BaZnWF7 (space group P21/c) by r²SCAN+U => effective electron mass at 8° to the ab-plane normal 0.58 m₀, effective electron mass m*_e (⊥ to that direction) 0.53 m₀
C40H28N2NiO6 (space group P-1, No. 2) by r²SCAN+rVV10 => conduction-band effective mass 2.40 m₀